{"formula": "NbSSe", "sg": "P3̄m1, No. 164", "case": "W_Nb center, 1 out of 8", "xc": "PBEsol", "remark": "doubtful: it includes the strain energy of another functional's geometry", "substitution energy [eV]": 0.89}
{"formula": "tetragonal rutile VO₂(100)", "case": "11.3 Å thin film", "xc": "r2SCAN", "density of states within about 0.2 eV of the Fermi level [states/eV per atom]": 0.618}